monoclinic C2H8Cl6CuNZr [P21/c] by r2SCAN+rVV10 => electrons per atom (filled shells, N 2p) 3.1, band centre from the valence band top (filled shells, N 2p) -8.00 eV, electrons per atom (filled shells, H 1s) 0.5, band centre from the valence band top (filled shells, H 1s) -5.75 eV, electrons per atom (filled shells, Cu 3d) 9.7, band centre from the valence band top (filled shells, Cu 3d) -0.70 eV
orthorhombic SrTi4N6 [Cmcm] by r²SCAN => electrons per atom (filled shells, Ti 3d) 2.2, band centre from the valence band top (filled shells, Ti 3d) -3.09 eV, electrons per atom (filled shells, N 2p) 4.2, band centre from the valence band top (filled shells, N 2p) -2.76 eV
monoclinic La5As2O10Cl [C2/m] by r²SCAN => electrons per atom (filled shells, La 5d) 1.1, band centre from the valence band top (filled shells, La 5d) -2.50 eV, electrons per atom (filled shells, La 4f) 0.2, band centre from the valence band top (filled shells, La 4f) -1.60 eV, electrons per atom (filled shells, As 4s) 1.3, band centre from the valence band top (filled shells, As 4s) -6.79 eV
trigonal Ba3NiSn2O9 [P-3m1] by r2SCAN+U => electrons per atom (filled shells, Ba 5p) 5.9, band centre from the Fermi level (filled shells, Ba 5p) -10.04 eV, electrons per atom (filled shells, Ni 3d) 8.0, band centre from the Fermi level (filled shells, Ni 3d) -3.39 eV, electrons per atom (filled shells, Sn 5s) 0.6, band centre from the Fermi level (filled shells, Sn 5s) -6.75 eV
tetragonal V5FeSi2 [P-4m2] by r²SCAN => electrons per atom (filled shells, V 3d) 4.1, band centre from the Fermi level (filled shells, V 3d) -1.86 eV, electrons per atom (filled shells, Fe 3d) 6.9, band centre from the Fermi level (filled shells, Fe 3d) -2.27 eV, electrons per atom (filled shells, Si 3p) 3.2, band centre from the Fermi level (filled shells, Si 3p) -3.88 eV
tetragonal Rh5CuGa4 [P4/mmm] by r²SCAN => electrons per atom (filled shells, Ga 4p) 2.0, band centre from the Fermi level (filled shells, Ga 4p) -4.60 eV
orthorhombic Au3GeBi2 [Imm2] by r²SCAN => electrons per atom (filled shells, Au 5d) 9.6, band centre from the Fermi level (filled shells, Au 5d) -4.86 eV, electrons per atom (filled shells, Ge 4s) 1.8, band centre from the Fermi level (filled shells, Ge 4s) -8.27 eV, electrons per atom (filled shells, Ge 4p) 2.7, band centre from the Fermi level (filled shells, Ge 4p) -3.85 eV
monoclinic C12H8O4Pb [C2/c] by r2SCAN+rVV10 => electrons per atom (filled shells, C 2p) 2.7, band centre from the valence band top (filled shells, C 2p) -4.77 eV, electrons per atom (filled shells, O 2p) 4.7, band centre from the valence band top (filled shells, O 2p) -3.23 eV
monoclinic SrAgF5 [C2/c] by r²SCAN => electrons per atom (filled shells, Ag 4d) 8.9, band centre from the valence band top (filled shells, Ag 4d) -3.87 eV, electrons per atom (filled shells, F 2p) 5.7, band centre from the valence band top (filled shells, F 2p) -2.61 eV
V3Rh4Pt [Pmma] by r²SCAN => electrons per atom (filled shells, V 3d) 3.8, band centre from the Fermi level (filled shells, V 3d) -2.01 eV, electrons per atom (filled shells, Rh 4d) 8.2, band centre from the Fermi level (filled shells, Rh 4d) -3.10 eV, electrons per atom (filled shells, Pt 5d) 8.8, band centre from the Fermi level (filled shells, Pt 5d) -4.29 eV
TlZnBe3F9 [P-6c2] by r²SCAN => electrons per atom (filled shells, Tl 6s) 1.9, band centre from the valence band top (filled shells, Tl 6s) -1.17 eV, electrons per atom (filled shells, Tl 6p) 0.3, band centre from the valence band top (filled shells, Tl 6p) -2.99 eV, electrons per atom (filled shells, Zn 3d) 10, band centre from the valence band top (filled shells, Zn 3d) -2.73 eV
rhombohedral SrNi2Sn [R-3m] by r²SCAN => electrons per atom (filled shells, Ni 3d) 9.0, band centre from the Fermi level (filled shells, Ni 3d) -1.63 eV, electrons per atom (filled shells, Sn 5s) 1.5, band centre from the Fermi level (filled shells, Sn 5s) -8.19 eV, electrons per atom (filled shells, Sn 5p) 3.5, band centre from the Fermi level (filled shells, Sn 5p) -3.08 eV
rhombohedral Ga4Bi3As [R3m] by r2SCAN+rVV10 => electrons per atom (filled shells, Ga 4s) 1.2, band centre from the Fermi level (filled shells, Ga 4s) -6.80 eV, electrons per atom (filled shells, Ga 4p) 1.9, electrons per atom (filled shells, Bi 6s) 1.5, band centre from the Fermi level (filled shells, Bi 6s) -11.34 eV, electrons per atom (filled shells, Bi 6p) 3.2
ZrRh4Zn2Al [P4/mmm] by r²SCAN => electrons per atom (filled shells, Al 3p) 2.4, band centre from the Fermi level (filled shells, Al 3p) -3.75 eV
monoclinic AgMnTe3 [C2/c] by r2SCAN+rVV10 => electrons per atom (filled shells, Te 5p) 4.4, band centre from the Fermi level (filled shells, Te 5p) -3.14 eV
monoclinic InSnF3 [Cm] by r2SCAN+rVV10 => electrons per atom (filled shells, Sn 5p) 1.0, band centre from the valence band top (filled shells, Sn 5p) -4.38 eV, electrons per atom (filled shells, F 2p) 5.6, band centre from the valence band top (filled shells, F 2p) -5.50 eV
monoclinic HfRhZn3 [P21/m] by r²SCAN => electrons per atom (filled shells, Hf 5d) 3.3, band centre from the Fermi level (filled shells, Hf 5d) -2.55 eV, electrons per atom (filled shells, Rh 4d) 8.6, band centre from the Fermi level (filled shells, Rh 4d) -2.74 eV, electrons per atom (filled shells, Zn 3d) 9.9, band centre from the Fermi level (filled shells, Zn 3d) -7.73 eV
monoclinic Y2Cu7In3 [P2/m] by r²SCAN => electrons per atom (filled shells, In 5p) 2.7, band centre from the Fermi level (filled shells, In 5p) -3.06 eV
hexagonal LaAlSn [P-6m2] by r²SCAN => electrons per atom (filled shells, Sn 5s) 1.2, band centre from the Fermi level (filled shells, Sn 5s) -8.46 eV, electrons per atom (filled shells, Sn 5p) 2.8, band centre from the Fermi level (filled shells, Sn 5p) -3.06 eV
rhombohedral Tl3VSb3Se8 [R-3m] by r2SCAN+rVV10 => electrons per atom (filled shells, Tl 6s) 1.8, band centre from the Fermi level (filled shells, Tl 6s) -5.15 eV, electrons per atom (filled shells, Tl 6p) 1.0, electrons per atom (filled shells, V 3d) 3.7, band centre from the Fermi level (filled shells, V 3d) -1.74 eV, electrons per atom (filled shells, Sb 5s) 1.9
triclinic C15H11AgCl3N5O3 [P-1] by r2SCAN+rVV10 => electrons per atom (filled shells, N 2p) 2.8, band centre from the valence band top (filled shells, N 2p) -5.25 eV, electrons per atom (filled shells, H 1s) 0.7, band centre from the valence band top (filled shells, H 1s) -6.57 eV, electrons per atom (filled shells, Cl 3p) 5.1, band centre from the valence band top (filled shells, Cl 3p) -3.77 eV
monoclinic Sr2Cu2In [C2/c] by r²SCAN => electrons per atom (filled shells, Cu 3d) 9.8, band centre from the Fermi level (filled shells, Cu 3d) -2.85 eV, electrons per atom (filled shells, In 5s) 1.6, band centre from the Fermi level (filled shells, In 5s) -5.38 eV, electrons per atom (filled shells, In 5p) 3.2, band centre from the Fermi level (filled shells, In 5p) -1.64 eV
tetragonal V2Mo3Ru [I41/amd] by r²SCAN => electrons per atom (filled shells, V 3d) 3.8, band centre from the Fermi level (filled shells, V 3d) -2.07 eV, electrons per atom (filled shells, Mo 4d) 5.2, band centre from the Fermi level (filled shells, Mo 4d) -2.92 eV, electrons per atom (filled shells, Ru 4d) 7.2, band centre from the Fermi level (filled shells, Ru 4d) -3.43 eV
Ti2PtIn [P4/mmm] by r²SCAN => electrons per atom (filled shells, In 5p) 2.6, band centre from the Fermi level (filled shells, In 5p) -3.18 eV